DFT results

| Formula | Symmetry | System | Method | Remark | Result |
|---|---|---|---|---|---|
| the reaction CH3CH2I* → CH2CH2I* + H* on Mo(110) precovered with 1.1 PhMe per nm² | - | 1.75 nm² cell | harmonic transition-state theory on rev-vdW-DF2 | this method missed its lab check on clean surfaces' barriers; an adsorbed state may be short-lived; the path may rise further; only an estimate, as no saddle converged; further bonds break past the saddle | log10 of the backward rate constant in s⁻¹ (300 °C, per site at unit coverages) 12.3 |
| hexagonal La2O3 | P-3m1 | Ge on La's site next to interstitial O, charge 0, spin 1/2, about C1 symmetry, nucleus: La with 7 O at 2.36 to 2.72 Å, 2.49 Å from the atom with the most spin | HSE06 hybrid DFT | this charge is never the stable one | net spin on the atom (in its Voronoi cell) 0.017 electrons; net s spin on the atom (in its PAW sphere) 0.002 electrons; net p spin on the atom (in its PAW sphere) 0.011 electrons; net d spin on the atom (in its PAW sphere) 0.002 electrons; net f spin on the atom (in its PAW sphere) 0.002 electrons |
| amorphous oxide with a metal composition of In:Ga:Zn = 10:1:1 | - | O atom (neighbours In at 2.04 Å (which has 5 O), In at 2.07 Å (5 O), In at 2.10 Å (5 O)), undefected host, quenched structure no. 4, broadening width 1 eV, energies corrected to reproduce the experimental peak in ZnO | r2SCAN with half a core hole | such values missed their lab check; a learned potential made the glass | onset of the O K-edge absorption (where the cross-section reaches 0.25 Mb) 531.22 eV; centroid of the O K-edge absorption (over 528 to 548 eV) 538.33 eV; peak energy of the O K-edge absorption (1st of 4 peaks) 533.5 eV; peak energy of the O K-edge absorption (2nd of 4 peaks) 536.2 eV; peak energy of the O K-edge absorption (3rd of 4 peaks) 543.1 eV; peak energy of the O K-edge absorption (4th of 4 peaks) 547.1 eV |
| low-cristobalite SiO2(101) with 4.9 single silanol groups per square nanometre | - | reaction Hf-O-H* + ZrCl4 → Hf-O-ZrCl3* + HCl (next cycle's ligand exchange; following O-H* + HfCl4 → O-HfCl3* + HCl and then O-HfCl3* + H2O → O-HfCl2(OH)* + HCl and then O-HfCl2(OH)* + H2O → O-HfCl(OH)2* + HCl and then O-HfCl(OH)2* + H2O → O-Hf(OH)3* + HCl; the grafted Hf is bonded to one O and one OH of the surface), 1.63 nm² slab cell | r2SCAN+rVV10 | - | zero-point correction to the activation barrier (from the adsorbed state) -0.09 eV; zero-point correction to the adsorption energy before reaction 0.02 eV |
| 2H-aluminium nitride | - | B_Al-V_N complex, M_tot = 1 μ_B at q = 0, M_tot = 0 μ_B at q = -1 | r2SCAN meta-GGA | a lower electronic state was found; such values missed their lab check | relaxation energy (charge 0, from the geometry of charge -1) 1.77 eV; relaxation energy (charge -1, from the geometry of charge 0) 1.30 eV |
| reaction Al(CH3)2(Cp)* → Al(CH3)2* + (Cp)* on Al/Cu-terminated η2-CuAl(001) (axes b < c < a) | - | - | optB88-vdW//rev-vdW-DF2 | this method puts whole depositions too far uphill | reaction energy (each species adsorbed separately) -0.21 eV |
| monoclinic zirconium oxide | - | Rh_Zr, charge +2, spin 3/2, about C1 symmetry, nucleus: O with 4 Zr at 2.16 to 2.32 Å, 4.81 Å from the atom with the most spin | HSE06 hybrid DFT | a lower, rearranged state exists | isotropic ¹⁷O hyperfine coupling a -1.86 MHz; axial ¹⁷O hyperfine coupling b (A∥ = a + 2b) -1.48 MHz; quadrupole coupling eQVzz/h of ¹⁷O -0.75 MHz; field-gradient asymmetry η 0.80; net spin on the atom (in its Voronoi cell) 0.022 electrons; net s spin on the atom (in its PAW sphere) 0.001 electrons |
| a-C:H with a hydrogen content of 36 at.% (simulation cell C96H54) | - | reaction C=C + HBr → C(Br)-CH of one molecule with one C=C bond, at one 1.34 Å bond picked for a low transition state, with the attacked C bonded to 3 C, and the double bond's other C to 1 H and 2 C at angles of 119° and 126° to the bond, at the transition state | r2SCAN+rVV10 | the glass is a bond-switching model | imaginary wavenumber with the rest of the glass held still 466 cm-1; distance from the attacked C to the double bond's other C 1.44 Å; distance from the attacked C to the molecule's Br 3.04 Å; distance from the molecule's Br to the transferred H 2.13 Å; distance from the double bond's other C to the transferred H 1.14 Å |
| tantalum(IV) carbide | Fm-3m | palladium impurity atoms dissolved, chemical potentials bounded by the elemental phases or spontaneous vacancy formation, competing compounds not considered | RPBE on r2SCAN geometries | not checked against measurements | equilibrium activation energy of diffusion as an interstitial, from its most stable site (Ta-rich) 7.04 eV; equilibrium activation energy of diffusion as an interstitial, from its most stable site (C-rich) 7.30 eV |
| HfO2/SiO2 (both amorphous) between (001)-oriented TiN electrodes with O added at an areal density of 1.7 nm⁻² | - | added F atom (bonded to 2 Hf at 2.04 to 2.23 Å and 1 Ti at 2.25 Å; 2.1 Å into the amorphous HfO2 from the electrode's outer plane) at F on O's site (2.1 Å into the amorphous HfO2 from the electrode's outer plane) in a stack | r2SCAN meta-GGA | one small model of the interface; the stack has a lower, rebuilt form | Bader charge of F (ground state) -0.81 e; gain of electrons on the atom with a core hole (in the bands within about 1 eV of the Fermi level) 0.00 |
| gas-phase abstraction Hf(N(CH3)2)4 + CH3 → Hf(CH3NCH2)(N(CH3)2)3 + CH4 | - | - | ωB97X-D3(BJ) | - | reaction entropy at 298 K and 1 bar 7.4 J/(mol K); zero-point contribution to the reaction enthalpy 3.8 kJ/mol |
| HCHO* → CH2* + O*, Ir(111), 2.5 Me-amd nm⁻² precoverage | - | 1.61 nm² cell, Me-amd: N,N'-dimethylacetamidinate | harmonic transition-state theory on rev-vdW-DF2 | this method missed its lab check on clean surfaces' barriers | log10 of the forward rate constant in s⁻¹ (200 °C) 1.8; log10 of the forward rate constant in s⁻¹ (300 °C) 3.8; log10 of the forward rate constant in s⁻¹ (400 °C) 5.2; log10 of the backward rate constant in s⁻¹ (300 °C, per site at unit coverages) 3.1 |
| vacuum-separated Hf0.5Zr0.5O2 (101) slab containing 6 cation planes and constructed from the tetragonal structure (space group P42/nmc) | - | indexed on a 3.6 × 3.6 × 5.2 Å cell, Hf and Zr in alternate planes, with 2 H2O taken up on each face, doped with 2 Gd for Hf and 1 O vacancy per 45 Å² cell, dopants in the second cation layer at the face with the higher vacuum level before doping | r2SCAN+rVV10 | this method missed its lab check; includes a lasting rearrangement of the host; includes a move of the O vacancy to the surface | segregation energy from the film's middle (negative if favorable) -0.152 eV per Gd |
| one-third dissociated H2S monolayer on zinc-blende ZnS(110) (one molecule per surface Zn, fragments SH and H) | - | band of the wag of SH2 bonded to Zn (mixed with the rock of SH2 bonded to Zn; the higher in wavenumber of 2 such; one mode per cell) at the reacting site before the step S-H* + SiMe3(NMe2) → S-SiMe3* + HNMe2, lateral cell size 1.2 nm² | GGA-PBEsol | not checked against measurements; rough, from few k-points | infrared intensity (per cell, summed over both in-plane directions) 16 km/mol |
| hydrogenated amorphous silicon, with 10% H (modelled as H12Si108) | - | reaction Si-H + HCl → Si-Cl + H2 of one molecule with one Si-H bond, at one 1.5 Å bond picked as typical, with the attacked Si bonded to H at 1.50, Si at 2.38, Si at 2.39 and Si at 2.41 Å, and the leaving H to 1 Si | r2SCAN on r2SCAN+rVV10 geometries | barely checked against measurements; a learned potential made the glass; probably about 0.2 eV too low, to judge by coupled cluster on molecules | activation barrier (from the molecule's lowest state beside the bond) 0.45 eV |
| otherwise clean InP(110) surface | - | reaction SiH3* → SiH2* + H* (decomposition of an adsorbed fragment; the group's H moves to a surface P atom that is three or more bonds from its site, and its Si atom bonds to a surface In atom that is two bonds from its site) at two bonded surface atoms (In-SiH3 and P-H), 1.47 nm² slab cell | transition-state theory on RPBE//r2SCAN+rVV10 | r2SCAN+rVV10 missed its lab check on barriers | log10 of the rate constant of crossing the barrier in s⁻¹ (400 °C) 2.2; log10 of the rate constant of crossing the barrier in s⁻¹ (550 °C) 4.0; log10 of the rate constant of crossing the barrier in s⁻¹ (700 °C) 5.3 |
| hafnium zirconate | Pc | W_Hf-V_O complex, polar orthorhombic phase, Hf and Zr in alternate (001) planes, charge +1, spin 1/2, on the O site with 2 Hf and 2 Zr at a mean 2.19 Å, about C1 symmetry, nucleus: Zr with 6 O at 2.03 to 2.34 Å, 3.35 Å from the atom with the most spin | HSE06 hybrid DFT | hardly checked against measurements for such a metal; the isotropic part is numerically unsure by about 3 MHz; the isotropic part lacks core polarization | isotropic ⁹¹Zr hyperfine coupling a 6.76 MHz |
| hydroxylated α-Al2O3(0001), with 5.1 terminal OH and 5.1 bridging OH per nm² | - | reaction O-H* + MgCp2 → O-Mg(C5H5)* + CpH (first ligand exchange), periodic cell with a 1.37 nm² cross section | r2SCAN+rVV10 | other bonds change too | length of the new Mg-O bond in the product 2.15 Å |
| H_i near the a-ZrO2/a-Al2O3 interface | - | 1.9 Å deep in the amorphous ZrO2 measured from interface #2, number of bonds: 1 to O for charge +1 e, 2 to Zr for charge -1 e | TASK | one site in one model; a metastable level in HSE06; the glass itself may hold the carrier; the H stays a proton, with its electrons on the stack's own atoms; the same calculation in HSE06 missed its lab check | transition level above valence band of amorphous ZrO2 (+1/0) 3.90 eV |
| SiH3SiH2SiH2 adsorbed on the Co/Si-terminated (100) surface of CoSi precovered with 3.2 Me-amd per nm² | - | 1.56 nm² cell, Me-amd: N,N'-dimethylacetamidinate | rev-vdW-DF2 | this method missed its lab check on clean surfaces; the layer has a lower arrangement that the search missed | formation energy (against SiH4(g) and H2(g)) -0.68 eV |
| bare β-Ga2O3(010) | - | ordered monolayer of C6H6O (R-OH → RO* + H*, R = phenyl, H* on a surface anion), 2.91 molecules per nm², 2 per cell | rev-vdW-DF2 | not checked against measurements; the uncoated surface has a lower, rebuilt form | reaction energy per molecule (from the uncoated surface and the gas, negative if favourable) -2.22 eV; reaction energy per area (from the uncoated surface and the gas, negative if favourable) -6.5 eV/nm² |
| a-Ga-Zn-O (cation ratio Ga:Zn = 2:1) | - | Ga atom (neighbours O at 1.82, 1.87 and 1.88 Å; H at 1.54 Å; nearest metal Ga at 2.72 Å; 1.54 Å from the defect) at an O vacancy with one H 3.5 Å away (charge -1; as H on metal; the missing O was bonded to 2 Ga and 1 Zn; the metals nearest to the vacant site are Ga at 1.3 Å, Ga at 1.8 Å, Zn at 2.1 Å, Ga at 3.2 Å and Ga at 3.5 Å) | r2SCAN meta-GGA | such values missed their lab check; a learned potential made the glass; metals trap two of the electrons | quadrupole coupling C_Q of ⁷¹Ga -25.8 MHz; field-gradient asymmetry η 0.31 |
| Pbcn-phase HfO2 with Be substituting 3.12% of the cations, compensated by O vacancies at 1.56% of O sites | - | coherent with the (001) plane of the polar phase at -2% biaxial strain, in its own most stable orientation, one SQS supercell (Hf31BeO63) | r2SCAN+rVV10 | not checked against measurements | calculated band gap (counting any defect levels) 4.5 eV |
| the aqueous cleavage of the Si-N bond of Si(OH)3-NH2 (a cluster model of silicon nitride) by water (helped by H2PO4⁻) | - | 3 further explicit waters, etchant at 1 mol/L, an alternative to the lowest path found, associative path | LC-ωPBE-D3(BJ)/SMD//B3LYP-D4 | this method missed its lab check; ωB97M-V's Si-N barriers are far below those from measured etch rates | Gibbs energy barrier at 25 °C (largest rise from the reactants or any minimum reached first) 30.5 kJ/mol |
| amorphous oxide with a metal composition of In:Ga:Zn = 3:1:2 | - | O atom (bonded to 2 In, 1 Ga and 1 Zn; to 1 In, 1 Ga and 1 Zn without the defect; 3.81 Å from the defect) at interstitial H (charge +1; as a hydroxyl; nearest metals Ga at 2.3 Å, In at 2.7 Å, In at 2.7 Å, In at 2.9 Å and In at 2.9 Å) | r2SCAN meta-GGA | not checked against measurements; a learned potential made the glass; includes a lasting rearrangement of the glass; without the cell's charged background, about 0.2 eV higher per unit of positive charge; with the core hole its sign may differ | initial-state O 1s binding-energy shift (relative to its element's mean in the defect-free film) 0.17 eV; initial-state O 1s binding-energy shift (relative to the same atom without the defect) 0.46 eV |
| a shorted capacitor of polar (Pca21) HfO2 (111) between Ru(0001) electrodes | - | 6 cation planes thick, hcp Ru strained to fit the film, abrupt single-domain model, polarization counted from cubic fluorite, with 1/2 F added for each outermost cation at its top interface, polarized toward the top interface | LDA on r2SCAN+rVV10 geometries | not checked against measurements | out-of-plane electric field in the film (negative if it opposes the polarization) 0.4 MV/cm |
| clean RuAl(110) surface after uptake of 4.0 O atoms/nm² | - | lateral cell area of 1.00 nm² | r2SCAN+rVV10 | a rebuilt layer, which a real surface needn't reach; r2SCAN+rVV10's magnetism here may be an artefact; this method missed its lab check on level shifts | work function 4.69 eV; change in work function from the unmodified surface -0.14 eV |
| m-phase Hf0.5Zr0.5O2 (P21/c) containing zinc at 6.25% and tungsten at 6.25% of all cations | - | fully relaxed Hf14Zr14Zn2W2O64 supercell, one special quasi-random structure | r2SCAN meta-GGA | not checked against measurements | energy relative to the polar Pca21 phase -49.0 meV per formula unit |
| Mg3CdTe4 | P-43m | Bi_Cd, ordered alloy | DD-RSH-CAM | - | distance from the Bi atom to its nearest neighbour, Te (charge +2) 2.95 Å; displacement of the Bi atom from the lattice site (charge +2) 0.01 Å; distance from the Bi atom to its nearest neighbour, Te (charge +1) 3.00 Å; displacement of the Bi atom from the lattice site (charge +1) 0.01 Å; distance from the Bi atom to its nearest neighbour, Te (charge 0) 3.00 Å; displacement of the Bi atom from the lattice site (charge 0) 0.78 Å |
| distorted, bare (100) slab of cubic TaN | - | F atom (bonded to Si) of intact adsorbed SiF4, surface coverage 0.65 nm⁻² | RPBE ΔSCF on r2SCAN+rVV10 geometries | its lab check passed, but had no case like this; the thin slab distorts; the surface is metastable, as it has a lower form; partly dissociated, with a bond stretched by over 18%; the slab is probably too thin, so it may be 0.4 eV off | core-level F 1s binding energy (from the Fermi level, calibrated to one measured line) 685.98 eV |
| magnesium-doped GaAlAs2 (P-4m2) containing 3.4×10²⁰ cm⁻³ of substitutional Mg_Al (3.12% of that sublattice) | - | neutral dopants arranged periodically in an ordered alloy, fixed undoped r2SCAN cell, without spin-orbit interaction | TASK on r2SCAN geometries | not checked against measurements | dopant scattering potential for holes (rms matrix element times cell volume, between states 0.48 Å⁻¹ apart and 0.17 eV from the band edge) 44 eV Å³ |
| hydrogen-terminated germanium (111) with one hydrogen atom on every surface atom | - | those unreacted Ge-H bonds that were held in place (4 per cell) around the step Ge-H* + Hf(NMe2)4 → Ge-Hf(NMe2)3* + HNMe2, lateral cell size 1.2 nm² | finite-field PBEsol | not checked against measurements; the product may have lower forms; each bond is taken as a local mode | summed infrared intensity of their stretches (after the step, field normal to the surface) 84 km/mol |